Li2TiF6 (P-31m), neutral Li vacancy, 27-atom cell, from the pure elements by r²SCAN => formation energy 7.8 eV